Calculated properties

DFT-r2SCAN predicts that tetragonal SnZr5Ge2 [I4/mcm] has a stiffness coefficient c11 of 234 GPa, a stiffness coefficient c12 of 69.6 GPa, a stiffness coefficient c13 of 81.6 GPa, a stiffness coefficient c33 of 174 GPa, a stiffness coefficient c44 of 72.6 GPa and a stiffness coefficient c66 of 75.2 GPa.

r²SCAN+rVV10 gives monoclinic Ba7As4O [C2/m] a stiffness coefficient c44 of 25.8 GPa, a stiffness coefficient c55 of 11.8 GPa, a stiffness coefficient c66 of 10.7 GPa, a stiffness coefficient c15 of 8.9 GPa, a stiffness coefficient c25 of -1.6 GPa and a stiffness coefficient c35 of 0.8 GPa.

r²SCAN+rVV10 gives monoclinic Sc(ClO4)2(OH)·H2O [P21/c] a stiffness coefficient c11 of 20.0 GPa, a stiffness coefficient c12 of 10.4 GPa, a stiffness coefficient c13 of 19.6 GPa, a stiffness coefficient c22 of 50.2 GPa, a stiffness coefficient c23 of 22.2 GPa and a stiffness coefficient c33 of 49.6 GPa.

DFT-r2SCAN predicts that rhombohedral HgSrO2 [R-3m] has a stiffness coefficient c11 of 79.2 GPa, a stiffness coefficient c12 of 34.1 GPa, a stiffness coefficient c13 of 50.9 GPa, a stiffness coefficient c33 of 197 GPa, a stiffness coefficient c44 of 3.5 GPa and a stiffness coefficient c14 of -1.6 GPa.